Simulation summary

Compound; Symmetry; Case; Functional; Remark; Result
MnFePd2Ni4; P4/mmm; Cu_Pd (next to 4 Fe and 8 Ni), under +0.5% of biaxial strain in the (001) plane, 25% Cu; GGA-PBEsol; doubtful: the average over energy may be far from the value at the Fermi level itself, and can even change the other way; spin polarisation near the Fermi level -25.11 %
LuCr4Al8; I4/mmm; neutral Cr_Al (14-fold site), 26-atom cell; mBEEF; doubtful: the cells may be in different spin or electronic states, so their differences needn't come from the stated change; "spin polarisation near the Fermi level 2.00 %; net spin moment of the cell 1.288 μB"
Fe5PtPdNi3(010) surface; Amm2; 5.4 Å film; SOGGA; doubtful; spin polarisation near the Fermi level -67.19 %
Sr4RuMnO8; Cmmm; S_O (next to 1 Mn), 1 in 16; GGA-PBEsol; "not the ground state; doubtful"; spin polarisation near the Fermi level -48.13 %
IrNi4; I4/m; (110) surface, 11.9 Å film; LDA; doubtful: the smearing may have much effect on the result; "spin polarisation near the Fermi level -1.33 %; largest spin moment on one atom 0.058 μB"
Ta6Cr5Mn(001) surface; Immm; 6.5 Å film; r²SCAN; doubtful; spin polarisation near the Fermi level -45.70 %
Ta2NbO6; P42/mnm; Fe substituting for Nb, 1 in 4; r²SCAN; doubtful; "spin polarisation near the Fermi level -29.11 %; net spin moment of the cell 2.236 μB"
Co5Pd(110) surface; P4/mmm; 5.4 Å film; AM05; doubtful; spin polarisation near the Fermi level -72.42 %
Ni2AuCu(100) surface; I-4m2; 5.5 Å film; r²SCAN; doubtful; spin polarisation near the Fermi level -64.72 %
FeZn2; Cmcm; (001) surface, 4.2 Å film; r²SCAN; -; "spin polarisation near the Fermi level -38.11 %; largest spin moment on one atom 3.072 μB"
Co3Cu5(11-20) surface; R-3m; 3.7 Å film; GGA-PBEsol; doubtful; spin polarisation near the Fermi level -67.14 %
SrCu2O3; Cmmm; Ni_Cu, 1 in 12; r²SCAN; -; spin polarisation near the Fermi level -7.48 %
Ir3Rh; -; (111) surface slab, about 9 Å thick, with Fe for the outermost Rh; GGA-PBEsol; -; "spin polarisation near the Fermi level -0.39 %; largest spin moment on one atom 2.748 μB"
GdCrO4; I41/amd; (110) surface, 10.1 Å film; r²SCAN; -; "spin polarisation near the Fermi level 100 %; largest spin moment on one atom 6.765 μB"
EuHg; Pm-3m; neutral Hg vacancy, 32-atom cell; GGA-PBEsol; -; "spin polarisation near the Fermi level 79.97 %; net spin moment of the cell 112.7 μB; largest spin moment on one atom 6.874 μB"
Ni2AuZn; -; (100) surface slab, about 8 Å thick (on the ordered crystal's own axes), with Pt for the outermost Au; HSE12s; -; "spin polarisation near the Fermi level 20.50 %; largest spin moment on one atom 1.028 μB"